Calculated properties

the vacancy-ordered double perovskite Cs<sub>2</sub>MoCl<sub>6</sub>(111) surface (space group No. 225) (12.2 Å slab) was studied in PBE, where its surface energy equals 0.06 J/m².
Within LDA, the rocksalt HfN(110) surface (19.3 Å slab) (remark: doubtful: it includes the strain energy of another functional's geometry) is found to have a surface energy of 3.24 J/m².
Within PBEsol+SOC, a slab cut parallel to the (001) plane of MoGe<sub>2</sub> (≈12 Å thick, Ge → Al substitution at the outermost Ge sites) is found to have a work function of 3.55 eV.
An Al substitutional on Sn in cubic La<sub>3</sub>Sn (space group No. 221) (1 in every 8 substituted) was studied in PBE, where its lattice constant a equals 5.041 Å, its mean distance from the doped site to its 12 nearest neighbours equals 3.550 Å and its change in volume per atom equals -0.401 %.